{"formula": "MnRe2O8", "sg": "C2/m, No. 12", "xc": "r2SCAN+U+rVV10", "average spin moment per Mn atom including induced moments [μ_B]": 5}
{"formula": "Gd2Hf2O7", "sg": "C2/m, No. 12", "xc": "r2SCAN meta-GGA", "average spin moment per Gd atom including induced moments [μ_B]": 7}
{"formula": "Ca2MnPtO6", "sg": "C2/m, No. 12", "xc": "r2SCAN+U", "average spin moment per Mn atom including induced moments [μ_B]": 3}
{"formula": "ZnMnCr4S8", "sg": "F-43m, No. 216", "xc": "r2SCAN meta-GGA", "average spin moment per Mn atom including induced moments [μ_B]": 5, "average spin moment per Cr atom including induced moments [μ_B]": 3}